Calculated properties

ZrO2 in P42/nmc, Li on Zr's site | HSE06 (remark: this charge state isn't settled) | Δr(Li) from the lattice site, q = +2 0.59 Å